compound, symmetry, system, functional, result
Ni2Si, Pnma, Bi on Si's site, r²SCAN, net Bader charge of bismuth 0.29 e; local magnetic moment on Bi 0 Bohr magnetons; trace of the relaxation volume tensor 14.7 Å³; d_min(Bi-Ni) 2.47 Å; d_min(Bi-Si) 3.15 Å
diamond-cubic Ge, Fd-3m, "Bi on Ge's site next to C on Ge's site, at the measured lattice, charge +1, atom: Bi with 1 C at 2.39 Å and 3 Ge at 2.73 Å, part of the defect", r²SCAN, ground-state q_Bader(Bi) 0.33 e